First-principles data

Within r²SCAN, In3NAsSb [P3m1] (remark: doubtful) is found to have a Drude plasma energy (along c) of 1.047 eV and a resistivity times mean free path, ρλ (along c) of 220.5 10⁻¹⁶ Ω m².
trigonal BaLaCu2As2 [P-3m1] was studied in GGA-PBEsol (remark: doubtful), where its Drude plasma energy (along c) equals 0.968 eV and its resistivity times mean free path, ρλ (along c) equals 116.2 10⁻¹⁶ Ω m².